DFT results

At the r2SCAN meta-GGA level, Fe₄CoGe₂ in R3̄m shows an electrons per atom (filled shells, Ge 4p) of 3.2 and a band centre from the Fermi level (filled shells, Ge 4p) of -4.61 eV.
According to r2SCAN+U, Ba₃Nb₂MoO₉ in P3̄m1 has an electrons per atom (filled shells, O 2p) of 5.0 and a band centre from the Fermi level (filled shells, O 2p) of -5.41 eV.
At the r2SCAN meta-GGA level, AgAu₅Zn in P4/mmm shows an electrons per atom (filled shells, Ag 4d) of 9.9, a band centre from the Fermi level (filled shells, Ag 4d) of -4.54 eV, an electrons per atom (filled shells, Au 5d) of 9.8, a band centre from the Fermi level (filled shells, Au 5d) of -4.46 eV, an electrons per atom (filled shells, Zn 3d) of 10 and a band centre from the Fermi level (filled shells, Zn 3d) of -7.70 eV.
According to r2SCAN meta-GGA, Ca₄SbAsO in I4mm has an electrons per atom (filled shells, As 4p) of 5.0, a band centre from the valence band top (filled shells, As 4p) of -1.31 eV, an electrons per atom (filled shells, O 2p) of 5.4 and a band centre from the valence band top (filled shells, O 2p) of -3.67 eV.